Task: estimate the r2SCAN meta-GGA result for an O atom (bonded to 3 In and 1 Zn; 3.72 Å from the defect) at interstitial H (charge +1; as a hydroxyl; nearest metals In at 2.6 Å, In at 2.6 Å, In at 3.0 Å, Ga at 3.2 Å and In at 3.8 Å) in amorphous InGaZnO_x (In/Ga/Zn molar ratio 3/1/1) (remark: not checked against measurements; a learned potential made the glass; without the cell's charged background, about 0.2 eV higher per unit of positive charge; with the core hole its sign may differ).
Answer: initial-state ΔBE(O 1s) vs. the O mean in the defect-free film -0.03 eV and O 1s binding energy shift in the initial-state approximation, relative to the same atom without the defect 0.02 eV

Q: What does r2SCAN meta-GGA give for an O atom (bonded to 2 In and 1 Zn; 3.33 Å from the defect) at interstitial H (charge -1; as H on metal; nearest metals In at 1.7 Å, Ga at 2.4 Å, In at 2.6 Å, In at 3.1 Å and In at 3.2 Å) in glassy InGaZnO4 (remark: not checked against measurements; a learned potential made the glass; usually not the lowest form at this charge; without the cell's charged background, about 0.2 eV higher per unit of positive charge; with the core hole its sign may differ)?
A: The initial-state ΔBE(O 1s) vs. the O mean in the defect-free film is -0.45 eV and the O 1s binding energy shift in the initial-state approximation, relative to the same atom without the defect is 0.10 eV.

Q: What does r2SCAN meta-GGA give for an O atom (bonded to 3 In and 1 Zn; 2.74 Å from the defect) at interstitial H (charge +1; as a hydroxyl; nearest metals In at 2.6 Å, In at 2.6 Å, Ga at 2.7 Å, In at 3.1 Å and Zn at 3.2 Å) in amorphous InGaZnO_x (In/Ga/Zn molar ratio 10/1/1) (remark: not checked against measurements; a learned potential made the glass; without the cell's charged background, about 0.2 eV higher per unit of positive charge; with the core hole its sign may differ)?
A: The initial-state ΔBE(O 1s) vs. the O mean in the defect-free film is 0.28 eV and the O 1s binding energy shift in the initial-state approximation, relative to the same atom without the defect is 0.00 eV.

Q: What does r2SCAN meta-GGA give for an O atom (bonded to 3 In and 1 Ga; 3.72 Å from the defect) at interstitial H (charge -1; as H on metal; nearest metals Ga at 1.7 Å, In at 2.0 Å, Ga at 3.3 Å, In at 3.3 Å and In at 3.4 Å) in a-In-Ga-O (cation ratio In:Ga = 1:1) (remark: not checked against measurements; a learned potential made the glass; usually not the lowest form at this charge; without the cell's charged background, about 0.2 eV higher per unit of positive charge; with the core hole its sign may differ)?
A: The initial-state ΔBE(O 1s) vs. the O mean in the defect-free film is 0.01 eV and the O 1s binding energy shift in the initial-state approximation, relative to the same atom without the defect is -0.54 eV.

Q: What does r2SCAN meta-GGA give for an O atom (bonded to 1 In and 2 Ga; 3.64 Å from the defect) at an O vacancy holding one H (charge -1; as H on metal; the missing O was bonded to 1 In and 2 Ga; nearest metals Ga at 1.8 Å, In at 2.1 Å, Ga at 2.7 Å, In at 3.2 Å and Zn at 3.3 Å) in amorphous In-Ga-Zn oxide (In:Ga:Zn = 2:1:1) (remark: not checked against measurements; a learned potential made the glass; it may ionize in a larger cell; metals trap two of the electrons, and in HSE06 such forms are almost never as stable as charge +1; includes a lasting rearrangement of the glass; without the cell's charged background, about 0.2 eV higher per unit of positive charge; with the core hole its sign may differ)?
A: The initial-state ΔBE(O 1s) vs. the O mean in the defect-free film is 0.17 eV and the O 1s binding energy shift in the initial-state approximation, relative to the same atom without the defect is 0.27 eV.

Q: What does r2SCAN meta-GGA give for an O atom (bonded to 3 In; 3.15 Å from the defect) at interstitial H (charge -1; as H on metal; nearest metals In at 1.8 Å, In at 2.0 Å, In at 2.9 Å, In at 3.0 Å and Ga at 3.0 Å) in amorphous In-Ga-Zn oxide (In:Ga:Zn = 4:1:1) (remark: not checked against measurements; a learned potential made the glass; usually not the lowest form at this charge; without the cell's charged background, about 0.2 eV higher per unit of positive charge; with the core hole its sign may differ)?
A: The initial-state ΔBE(O 1s) vs. the O mean in the defect-free film is -0.30 eV and the O 1s binding energy shift in the initial-state approximation, relative to the same atom without the defect is -0.30 eV.

Task: estimate the r2SCAN meta-GGA result for an O atom (bonded to 2 In and 2 Zn; 4.00 Å from the defect) at an O vacancy (charge +2; the missing O was bonded to 4 In and 1 Zn; nearest metals Zn at 2.2 Å, In at 2.5 Å, In at 2.6 Å, In at 2.7 Å and In at 2.8 Å) in amorphous In-Zn oxide (In:Zn = 5:1) (remark: not checked against measurements; a learned potential made the glass; without the cell's charged background, about 0.2 eV higher per unit of positive charge; with the core hole its sign may differ).
Answer: initial-state ΔBE(O 1s) vs. the O mean in the defect-free film -0.04 eV and O 1s binding energy shift in the initial-state approximation, relative to the same atom without the defect 0.03 eV

Q: What does r2SCAN meta-GGA give for an O atom (bonded to 4 Zn; 3.21 Å from the defect) at interstitial H (charge -1; as a hydroxyl; nearest metals Zn at 2.2 Å, Ga at 2.3 Å, Zn at 2.5 Å, Zn at 2.6 Å and Zn at 2.7 Å) in amorphous Ga-Zn oxide (Ga:Zn = 1:5) (remark: not checked against measurements; a learned potential made the glass; metals trap two of the electrons, and in HSE06 such forms are almost never as stable as charge +1; includes a lasting rearrangement of the glass; without the cell's charged background, about 0.2 eV higher per unit of positive charge; with the core hole its sign may differ)?
A: The initial-state ΔBE(O 1s) vs. the O mean in the defect-free film is -0.05 eV and the O 1s binding energy shift in the initial-state approximation, relative to the same atom without the defect is -0.01 eV.

Task: estimate the r2SCAN meta-GGA result for an O atom (bonded to 1 In and 3 Zn; 3.30 Å from the defect) at an O vacancy (charge +2; the missing O was bonded to 3 In and 1 Zn; nearest metals Zn at 1.7 Å, In at 2.6 Å, In at 2.7 Å, In at 2.8 Å and Zn at 3.2 Å) in a-In-Zn-O (cation ratio In:Zn = 1:3) (remark: not checked against measurements; a learned potential made the glass; includes a lasting rearrangement of the glass; without the cell's charged background, about 0.2 eV higher per unit of positive charge; with the core hole its sign may differ).
Answer: initial-state ΔBE(O 1s) vs. the O mean in the defect-free film 0.38 eV and O 1s binding energy shift in the initial-state approximation, relative to the same atom without the defect -0.22 eV

Q: What does r2SCAN meta-GGA give for an O atom (bonded to 3 In and 1 Zn; 3.90 Å from the defect) at an O vacancy (charge +2; the missing O was bonded to 2 In and 2 Zn; nearest metals Zn at 1.9 Å, In at 2.2 Å, In at 2.3 Å, Zn at 2.5 Å and In at 3.6 Å) in amorphous In-Ga-Zn oxide (In:Ga:Zn = 3:1:2) (remark: not checked against measurements; a learned potential made the glass; without the cell's charged background, about 0.2 eV higher per unit of positive charge; with the core hole its sign may differ)?
A: The initial-state ΔBE(O 1s) vs. the O mean in the defect-free film is 0.25 eV and the O 1s binding energy shift in the initial-state approximation, relative to the same atom without the defect is 0.19 eV.

Task: estimate the r2SCAN meta-GGA result for an O atom (bonded to 2 In and 1 Ga; 3.34 Å from the defect) at interstitial H (charge -1; as a hydroxyl; nearest metals Ga at 2.4 Å, In at 2.5 Å, Ga at 3.0 Å, In at 3.3 Å and Ga at 3.3 Å) in amorphous InGaZnO_x (In/Ga/Zn molar ratio 1/2/1) (remark: not checked against measurements; a learned potential made the glass; metals trap two of the electrons, and in HSE06 such forms are almost never as stable as charge +1; includes a lasting rearrangement of the glass; without the cell's charged background, about 0.2 eV higher per unit of positive charge; with the core hole its sign may differ).
Answer: initial-state ΔBE(O 1s) vs. the O mean in the defect-free film 0.05 eV and O 1s binding energy shift in the initial-state approximation, relative to the same atom without the defect -0.12 eV

Task: estimate the r2SCAN meta-GGA result for an O atom (bonded to 3 Ga; 3.14 Å from the defect) at interstitial H (charge +1; as a hydroxyl; nearest metals Ga at 2.2 Å, Ga at 2.3 Å, Ga at 2.6 Å, Ga at 2.8 Å and Ga at 3.4 Å) in amorphous Ga-Zn oxide (Ga:Zn = 2:1) (remark: not checked against measurements; a learned potential made the glass; without the cell's charged background, about 0.2 eV higher per unit of positive charge; with the core hole its sign may differ).
Answer: initial-state ΔBE(O 1s) vs. the O mean in the defect-free film 0.24 eV and O 1s binding energy shift in the initial-state approximation, relative to the same atom without the defect -0.04 eV

Task: estimate the r2SCAN meta-GGA result for an O atom (bonded to 3 In; 1.71 Å from the defect) at interstitial H (charge +1; as a hydroxyl; nearest metals In at 2.4 Å, In at 2.4 Å, In at 2.8 Å, In at 2.9 Å and In at 3.3 Å) in glassy In2O3 (remark: not checked against measurements; a learned potential made the glass; without the cell's charged background, about 0.2 eV higher per unit of positive charge; with the core hole its sign may differ).
Answer: initial-state ΔBE(O 1s) vs. the O mean in the defect-free film -0.33 eV and O 1s binding energy shift in the initial-state approximation, relative to the same atom without the defect 0.42 eV

Q: What does r2SCAN meta-GGA give for an O atom (bonded to 3 In and 1 Zn; 3.60 Å from the defect) at interstitial H (charge -1; as H on metal; nearest metals Zn at 1.6 Å, Zn at 1.7 Å, In at 2.9 Å, In at 3.1 Å and Zn at 3.3 Å) in amorphous InGaZnO_x (In/Ga/Zn molar ratio 2/1/3) (remark: not checked against measurements; a learned potential made the glass; usually not the lowest form at this charge; without the cell's charged background, about 0.2 eV higher per unit of positive charge; with the core hole its sign may differ)?
A: The initial-state ΔBE(O 1s) vs. the O mean in the defect-free film is 0.20 eV and the O 1s binding energy shift in the initial-state approximation, relative to the same atom without the defect is -0.03 eV.

Task: estimate the r2SCAN meta-GGA result for an O atom (bonded to 2 In, 1 Ga and 1 Zn; 3.59 Å from the defect) at an O vacancy holding one H (charge +1; as H on metal; the missing O was bonded to 2 In, 1 Ga and 1 Zn; nearest metals In at 2.0 Å, In at 2.2 Å, Zn at 2.5 Å, Ga at 2.8 Å and Zn at 3.6 Å) in amorphous InGaZnO_x (In/Ga/Zn molar ratio 5/1/3) (remark: not checked against measurements; a learned potential made the glass; the structure isn't a minimum in HSE06; without the cell's charged background, about 0.2 eV higher per unit of positive charge; with the core hole its sign may differ).
Answer: initial-state ΔBE(O 1s) vs. the O mean in the defect-free film 0.46 eV and O 1s binding energy shift in the initial-state approximation, relative to the same atom without the defect 0.04 eV

Q: What does r2SCAN meta-GGA give for an O atom (bonded to 1 In, 1 Ga and 1 Zn; 3.65 Å from the defect) at interstitial H (charge -1; as H on metal; nearest metals In at 1.8 Å, In at 2.0 Å, In at 2.9 Å, Zn at 3.0 Å and Zn at 3.0 Å) in amorphous InGaZnO_x (In/Ga/Zn molar ratio 1/1/2) (remark: not checked against measurements; a learned potential made the glass; usually not the lowest form at this charge; includes a lasting rearrangement of the glass; without the cell's charged background, about 0.2 eV higher per unit of positive charge; with the core hole its sign may differ)?
A: The initial-state ΔBE(O 1s) vs. the O mean in the defect-free film is -0.41 eV and the O 1s binding energy shift in the initial-state approximation, relative to the same atom without the defect is 0.02 eV.

Task: estimate the r2SCAN meta-GGA result for an O atom (bonded to 2 In and 2 Zn; 3.56 Å from the defect) at an O vacancy (charge +2; the missing O was bonded to 2 In and 2 Zn; nearest metals In at 2.2 Å, Zn at 2.3 Å, Zn at 2.4 Å, In at 2.6 Å and Zn at 3.4 Å) in amorphous In-Zn oxide (In:Zn = 1:2) (remark: not checked against measurements; a learned potential made the glass; includes a lasting rearrangement of the glass; without the cell's charged background, about 0.2 eV higher per unit of positive charge; with the core hole its sign may differ).
Answer: initial-state ΔBE(O 1s) vs. the O mean in the defect-free film -0.08 eV and O 1s binding energy shift in the initial-state approximation, relative to the same atom without the defect 0.22 eV

Q: What does r2SCAN meta-GGA give for an O atom (bonded to 1 In and 2 Ga; to 2 In and 2 Ga without the defect; 2.85 Å from the defect) at interstitial H (charge -1; as a hydroxyl; nearest metals In at 2.6 Å, In at 2.7 Å, Ga at 2.9 Å, Ga at 3.0 Å and Ga at 3.2 Å) in a-In-Ga-O (cation ratio In:Ga = 1:2) (remark: not checked against measurements; a learned potential made the glass; metals trap two of the electrons, and in HSE06 such forms are almost never as stable as charge +1; includes a lasting rearrangement of the glass; without the cell's charged background, about 0.2 eV higher per unit of positive charge; with the core hole its sign may differ)?
A: The initial-state ΔBE(O 1s) vs. the O mean in the defect-free film is -0.52 eV and the O 1s binding energy shift in the initial-state approximation, relative to the same atom without the defect is -0.64 eV.

Q: What does r2SCAN meta-GGA give for an O atom (bonded to 3 In and 1 Zn; 2.93 Å from the defect) at interstitial H (charge -1; as H on metal; nearest metals Zn at 1.7 Å, Zn at 1.8 Å, In at 2.6 Å, In at 2.9 Å and Ga at 3.0 Å) in amorphous InGaZnO_x (In/Ga/Zn molar ratio 5/1/6) (remark: not checked against measurements; a learned potential made the glass; usually not the lowest form at this charge; without the cell's charged background, about 0.2 eV higher per unit of positive charge; with the core hole its sign may differ)?
A: The initial-state ΔBE(O 1s) vs. the O mean in the defect-free film is -0.34 eV and the O 1s binding energy shift in the initial-state approximation, relative to the same atom without the defect is 0.14 eV.

Task: estimate the r2SCAN meta-GGA result for an O atom (bonded to 2 In and 2 Zn; 3.34 Å from the defect) at an O vacancy holding one H (charge -1; as H on metal; the missing O was bonded to 2 In and 2 Ga; nearest metals In at 1.5 Å, Zn at 1.7 Å, In at 2.3 Å, Ga at 2.8 Å and Ga at 3.7 Å) in amorphous InGaZnO_x (In/Ga/Zn molar ratio 4/2/3) (remark: not checked against measurements; a learned potential made the glass; metals trap two of the electrons, and in HSE06 such forms are almost never as stable as charge +1; without the cell's charged background, about 0.2 eV higher per unit of positive charge; with the core hole its sign may differ).
Answer: initial-state ΔBE(O 1s) vs. the O mean in the defect-free film 0.40 eV and O 1s binding energy shift in the initial-state approximation, relative to the same atom without the defect 0.36 eV

Q: What does r2SCAN meta-GGA give for an O atom (bonded to 1 In and 2 Ga; 3.06 Å from the defect) at an O vacancy (charge +2; the missing O was bonded to 2 In and 1 Zn; nearest metals In at 2.2 Å, In at 2.5 Å, Zn at 2.7 Å, Ga at 3.4 Å and Ga at 3.5 Å) in amorphous InGaZnO_x (In/Ga/Zn molar ratio 1/3/2) (remark: not checked against measurements; a learned potential made the glass; includes a lasting rearrangement of the glass; without the cell's charged background, about 0.2 eV higher per unit of positive charge; with the core hole its sign may differ)?
A: The initial-state ΔBE(O 1s) vs. the O mean in the defect-free film is -0.10 eV and the O 1s binding energy shift in the initial-state approximation, relative to the same atom without the defect is 0.64 eV.

Q: What does r2SCAN meta-GGA give for an O atom (bonded to 3 Ga; 3.34 Å from the defect) at an O vacancy (charge 0; the missing O was bonded to 3 Ga; nearest metals Ga at 1.3 Å, Ga at 1.7 Å, Ga at 2.4 Å, Ga at 3.3 Å and Ga at 3.7 Å) in glassy Ga2O3 (remark: not checked against measurements; a learned potential made the glass; with the core hole its sign may differ)?
A: The initial-state ΔBE(O 1s) vs. the O mean in the defect-free film is -0.27 eV and the O 1s binding energy shift in the initial-state approximation, relative to the same atom without the defect is -0.08 eV.

Q: What does r2SCAN meta-GGA give for an O atom (bonded to 4 In; 3.71 Å from the defect) at interstitial H (charge +1; as a hydroxyl; nearest metals In at 2.4 Å, In at 2.7 Å, In at 2.8 Å, In at 2.9 Å and In at 3.3 Å) in amorphous In-Zn oxide (In:Zn = 2:1) (remark: not checked against measurements; a learned potential made the glass; without the cell's charged background, about 0.2 eV higher per unit of positive charge; with the core hole its sign may differ)?
A: The initial-state ΔBE(O 1s) vs. the O mean in the defect-free film is 0.29 eV and the O 1s binding energy shift in the initial-state approximation, relative to the same atom without the defect is 0.07 eV.